At the HSEsol level, NaCdBi (space group F-43m) shows a theoretical band gap of 0.0 eV.
At the HSE06 hybrid DFT level, Mn$_{4}$STe$_{3}$ (space group R3m, No. 160) (remark: not the ground state) shows a theoretical band gap of 1.2 eV.